Calculated properties

Calculations on V_O in a TiN(001)/a-Al2O3/TiN(001) stack (2.2 Å from the terminating plane of the electrode at interface 1, local bonding 3 Al + 1 Ti, density per area 8.6×10¹³ cm⁻²) with DFT (PBEsol) (remark: one site in one model; includes a wider rearrangement of the stack; not checked against measurements) yield a scavenging reaction energy, this site's O to an inner N site of the electrode with the N pushed interface-ward or into the interface, negative if favorable of 5.97 eV.